DFT results

At the r²SCAN level, HoOs2Si2 (space group I4/mmm) shows a ρλ along the worst axis of 13.9 ×10⁻¹⁶ Ω m².
At the r²SCAN level, Mg₄RuIrGe₂ (magnesium ruthenium iridium germanide) (space group P-6m2) shows a ρλ along the worst axis of 25.8 ×10⁻¹⁶ Ω m².
According to r²SCAN, the Ba-Sr-Au compound Ba₅SrAu₄ (space group C2/m) has a ρλ along the worst axis of 40.8 ×10⁻¹⁶ Ω m².
At the r²SCAN level, the Mn-Ni-Ga compound MnNi₄Ga (space group C2/m) shows a ρλ along the worst axis of 24.3 ×10⁻¹⁶ Ω m².
According to r²SCAN, the Ca-Au-Ga compound Ca₂AuGa₂ (space group C2/m) has a ρλ along the worst axis of 35.3 ×10⁻¹⁶ Ω m².
According to r²SCAN, the Sc-Mg-Ag compound Sc₄Mg₅Ag₂ (space group P2/m) has a ρλ along the worst axis of 23.2 ×10⁻¹⁶ Ω m².
According to r²SCAN, TaW2 (space group C2/m) has a ρλ along the worst axis of 13.4 ×10⁻¹⁶ Ω m².
According to r²SCAN, the Y-Au-Al compound Y₅AuAl₄ (space group P4/mmm) has a ρλ along the worst axis of 64.7 ×10⁻¹⁶ Ω m².